Calculated properties

the gas-phase reaction SiH3(NC4H8) → SiH2 + pyrrolidine (NC4H8: pyrrolidino) was studied in CCSD(T)//PBE0-D3(BJ) (remark: not checked against measurements), where its reaction enthalpy at 298 K equals 276.3 kJ/mol.
one Al interstitial in phosphorus-doped silica glass with one P per eight Si (charge state q = +2, lowest-energy site per supercell, averaged over supercells) was studied in DFT (r2SCAN) (remark: the glass is a bond-switching model; charge or spin leaves the guest in some cells), where its Bader charge of Al equals 2.37 e and its net spin moment equals 1 μB.
Within r2SCAN ΔSCF on r2SCAN+rVV10 geometries, a C atom (in C2H6Al; bonded to 3 H and Al; one of 2 alike) of reacted AlHMe2 (inserted into a surface Si-Si bond) on Si(100)-(2×1) with two H atoms per dimer, one at each end (θ = 0.85 nm⁻²) (remark: its lab check passed, but had no case like this; other products may be lower) is found to have a core-level C 1s binding energy (from the vacuum level of the adsorbate-free surface, calibrated to one measured line) of 288.01 eV.
Within HSE06-D3//r2SCAN+rVV10, CO on an a-Al₂O₃ slab with a surface density of 7.2 F per nm² (0.90 intact molecules per nm²) (remark: not checked against measurements; one small patch, and a learned potential made the glass; the surface is metastable, as it has a lower form) is found to have an adsorption energy (negative if bound) of -0.60 eV.
The reaction C3H9OSi* + H* → C3H10OSi at a full inhibitor layer of methoxytrimethylsilane (bound by SiMe3(OMe) + H* → SiC3H9* + CH4O; 2.5 per nm²) on a-HfO₂ slab with 6.7 surface OH per nm² (in-plane cell area 1.19 nm²) was studied in transition-state theory on HSE06-D3(BJ)//r2SCAN+rVV10 (remark: r2SCAN+rVV10 missed its lab check on layers' densities and losses; one patch of a glass that a learned potential made), where its Arrhenius activation energy of the forward reaction (250 °C) equals 0.70 eV, its log10 of the rate constant of the forward reaction in s⁻¹ (250 °C) equals 5.7, its Arrhenius activation energy of desorption of the gaseous product (250 °C) equals 1.45 eV and its log10 of the rate constant of desorption of the gaseous product in s⁻¹ (250 °C) equals 4.4.
Within r2SCAN with HSE06 band edges, Al-site Co (Co_Al) in zinc blende aluminium phosphide (remark: this method missed its lab check on levels) is found to have a zero phonon line (electron capture at charge 0) of 1.42 eV, a relaxation energy (electron capture at charge 0) of 0.25 eV, a mean phonon energy (electron capture at charge 0) of 45 meV, a lower bound on the Huang Rhys factor (electron capture at charge 0) of 5.5, a classical barrier to nonradiative capture (electron capture at charge 0) of 1.41 eV and an emission width at 300 K (electron capture at charge 0) of 0.30 eV.
Within hybrid DFT (HSE06), interstitial H near the interface of nitrided SiO2 on 4H-SiC(11-20) (3.8 Å into the 4H-SiC from interface 2, bonded to 1 C + 1 Si at charge +1, bonded to 3 Si at charge -1) (remark: one site in one model; a metastable level; this method missed its lab check) is found to have a transition level above valence band of amorphous SiO2 (0/-1) of 3.76 eV and a transition level below conduction band of amorphous SiO2 (0/-1) of 3.71 eV.
Within B2GP-PLYP-D3(BJ)//ωB97X-D3(BJ), the Mo(CO)₃⁻ + Br dissociation channel of electron attachment to an isolated MoBr(CO)₃ molecule (remark: not checked against measurements) is found to have a thermochemical threshold energy at 0 K of 1.66 eV.
Within transition-state theory on rev-vdW-DF2//r2SCAN+rVV10, the reaction O-H* + Hf(NO3)4 → O-Hf(NO3)3* + HNO3 at a full inhibitor layer of (dimethylamino)trimethylsilane (bound by SiMe3(NMe2) + H* → SiC3H9* + C2H7N; 2.8 per nm²), less one molecule per cell, on a-SiO₂ slab with 4.1 surface OH per nm² (at a gas pressure of 10 Pa, in a 1.45 nm² simulation cell) (remark: not checked against measurements; one patch of a glass that a learned potential made; the slab has a lower form; with estimated vibrations) is found to have a log10 of the net rate per site in s⁻¹, ignoring competing reactions (150 °C) of -0.6, a log10 of the net rate per site in s⁻¹, ignoring competing reactions (250 °C) of -0.1 and a log10 of the net rate per site in s⁻¹, ignoring competing reactions (350 °C) of 0.0.
Within DFT (PBEsol), an O vacancy in a stack of monoclinic HfO2(010) between W(110) electrodes with 5.6 more O per nm² (1.9 Å from the electrode's outer plane at interface 2, at a site bonded to 2 Hf + 1 W, 9.4×10¹³ per cm²) (remark: one site in one model; only its sign was checked against measurements) is found to have a shift of the electron barrier (positive if the effective work function rises) of -0.08 eV.
The reaction H2S(g) → S(surface) + H2(g) on clean RuAl(110) surface after uptake of 16.0 S atoms/nm² (1.00 nm² slab cell) was studied in r2SCAN+rVV10 (remark: this method missed its lab check; a rebuilt layer, which a real surface needn't reach; r2SCAN+rVV10's magnetism here may be an artefact), where its mean reaction energy (from zero up to this coverage) equals -1.27 eV.
Within optB86b-vdW on r2SCAN geometries, Pt migration by the vacancy mechanism in Ti2N in P42/mnm (on Ti's site, paired with a vacancy of Ti, rich limits set by the pure elements or spontaneous vacancies, ignoring other compounds) (remark: the same calculation in r2SCAN missed its lab check; diffusion in real samples may be far faster) is found to have an activation energy of diffusion with equilibrium vacancies (Ti-rich) of 5.49 eV and an activation energy of diffusion with equilibrium vacancies (N-rich) of 3.32 eV.
Within HSE06-D3(BJ)//r2SCAN+rVV10, the etch step (*N)2(*NH)Si(OH) + HF(g) → (*N)2(*NH)SiF + H2O(g) (HF replacing OH) on NH₂/NH-terminated β-Si₃N₄(0001) (6.0 NH₂/nm², 6.0 NH/nm²) (A_cell = 1.50 nm²) (remark: r2SCAN+rVV10 missed its lab check on barriers) is found to have an activation barrier (from the adsorbed state) of 1.75 eV, a transition-state energy (relative to the separated reactants) of 1.08 eV and a reverse barrier (from the adsorbed products) of 1.77 eV.
HF₂⁻ attack on a SiF₃-OSiH₃ cluster representing SiO₂ with Si–O bond rupture in aqueous medium (3 additional explicit water molecules, 1 M etchant, associative mechanism) was studied in ωB97M-V/SMD//B3LYP-D4 (remark: this method missed its lab check), where its electronic energy of the reactant complex relative to the separated reactants equals -24.6 kJ/mol, its electronic energy of the first transition state relative to the separated reactants (Si-F forms and H transfer) equals -38.0 kJ/mol, its electronic energy of the first intermediate relative to the separated reactants (adduct) equals -86.9 kJ/mol, its electronic energy of the second transition state relative to the separated reactants (Si-F forms and 2 H transfers) equals -70.3 kJ/mol, its electronic energy of the second intermediate relative to the separated reactants (adduct) equals -112.7 kJ/mol and its electronic energy of the third transition state relative to the separated reactants (H transfer) equals -114.0 kJ/mol.
An O atom (neighbours In at 2.12 Å (which has 5 O), In at 2.24 Å (6 O), In at 2.26 Å (5 O), In at 2.30 Å (6 O); 6.18 Å from the defect) at an O vacancy holding one H (charge 0; as H on metal; the missing O was bonded to 2 In and 2 Zn; nearest metals In at 2.0 Å, Zn at 2.1 Å, In at 2.2 Å, Zn at 2.3 Å and Zn at 3.0 Å) in a-In-Zn-O (cation ratio In:Zn = 1:1) was studied in DFT (r2SCAN) (remark: a learned potential made the glass; it may ionize in a larger cell; this form is never the stable one in HSE06), where its net s spin on the atom (in its PAW sphere) equals 0.006 electrons and its net p spin on the atom (in its PAW sphere) equals 0.059 electrons.
An O atom (neighbours Zn at 1.91 Å (which has 4 O), Zn at 2.00 Å (4 O), Zn at 2.03 Å (5 O), In at 2.12 Å (5 O)) in In-Ga-Zn oxide (amorphous, 5:1:3 metal atomic ratio) (defect-free, melt-quenched sample 1) was studied in LAK ΔSCF on r2SCAN geometries (remark: not checked against measurements; a learned potential made the glass), where its core-level O 1s binding-energy shift (relative to its element's mean in the defect-free film) equals 0.11 eV.
Within ωB97M-V//ωB97X-D3(BJ), the CH₂SiH₃ + SiH₃ dissociation channel of the isolated CH₂(SiH₃)₂ molecule (parent molecule: 1,3-disilapropane) (remark: not checked against measurements) is found to have a bond dissociation energy at 0 K of 3.77 eV.
Within PBE0-D3(BJ)//ωB97X-D3(BJ), gaseous SbMe2(SMe) (name: (methanethiolato)dimethylantimony) (remark: not checked against measurements) is found to have a vertical ionization energy of 8.20 eV, an adiabatic ionization energy of 7.75 eV, an adiabatic electron affinity of 0.08 eV and an anion vertical detachment energy of 0.80 eV.
Within DFT (r2SCAN), an O atom (bonded to 1 In, 1 Ga and 1 Zn at 1.89 to 2.09 Å) in In-Ga-Zn oxide (amorphous, 4:1:1 metal atomic ratio) (defect-free, melt-quenched sample 1) (remark: such values missed their lab check; a learned potential made the glass) is found to have a quadrupole coupling C_Q of ¹⁷O of 4.54 MHz and a field-gradient asymmetry η of 0.74.
An In atom (bonded to 5 O and 1 H; to 5 O without the defect; 2.00 Å from the defect) at interstitial H (charge -1; as H on metal; nearest metals In at 1.8 Å, In at 2.0 Å, Ga at 2.8 Å, In at 3.0 Å and Ga at 3.7 Å) in amorphous In-Ga oxide (In:Ga = 3:1) was studied in DFT (r2SCAN) (remark: such values missed their lab check, which had only other elements; a learned potential made the glass; usually not the lowest form at this charge), where its quadrupole coupling C_Q of ¹¹⁵In equals 277 MHz and its field-gradient asymmetry η equals 0.69.
Within HSE06-D3(BJ)//r2SCAN+rVV10, the reaction Ga* + Hhfac(g) → Ga(hfac)* + H* (on O) at a top Ga atom (originally bonded to 3 O) on clean (010)-oriented β-Ga₂O₃ slab (1.37 nm² slab cell) (remark: not checked against measurements; the surface is metastable, as it has a lower form) is found to have a reaction energy of the ligand's uptake of -3.04 eV.
Within LAK on r2SCAN geometries, a Zn atom (bonded to 4 O; 3.28 Å from the defect) at an O vacancy (charge 0; the missing O was bonded to 2 In and 2 Zn; nearest metals In at 1.4 Å, Zn at 2.0 Å, Zn at 2.0 Å, Zn at 3.3 Å and Ga at 3.3 Å) in amorphous InGaZnO4 (cooled at 270 K/ps) (remark: such values missed their lab check; a learned potential made the glass; the structure isn't a minimum in HSE06; includes a lasting rearrangement of the glass) is found to have a quadrupole coupling C_Q of ⁶⁷Zn of -15.0 MHz.
Within r2SCAN ΔSCF, an In atom (with a share of the trapped electrons; neighbours O at 2.05, 2.27, 2.29 and 2.58 Å; nearest metal Zn at 2.59 Å; 4.78 Å from the defect) at an O vacancy holding one H (charge -1; as H on metal; the missing O was bonded to 2 In and 2 Zn; nearest metals Zn at 1.9 Å, In at 1.9 Å, Zn at 2.3 Å, In at 2.6 Å and Zn at 3.7 Å) in In-Ga-Zn oxide (amorphous, 2:1:3 metal atomic ratio) (remark: not checked against measurements; a learned potential made the glass; it may ionize in a larger cell; metals trap two of the electrons, and in HSE06 such forms are almost never as stable as charge +1; without the cell's charged background, about 0.2 eV higher per unit of positive charge) is found to have a core-level In 3d binding-energy shift (relative to its element's mean in the defect-free film) of -0.43 eV.
Within rev-vdW-DF2//r2SCAN+rVV10, the reaction [C4H9S]* + Hf(NMe2)4 → NMe2* + [C4H9S]Hf(NMe2)3 (Hf(NMe2)4 = tetrakis(dimethylamido)hafnium) at a full inhibitor layer of butanethiol (bound by BuSH → C4H9S* + ½ H2; 5.6 per nm²), less one molecule per cell, on pristine TiN(100) (in-plane cell area 1.78 nm²) (remark: not checked against measurements; from a constrained structure, not a true saddle; its electronic state is in doubt; the reference layer relaxed to a lower form) is found to have an activation barrier (from the adsorbed state) of 3.65 eV.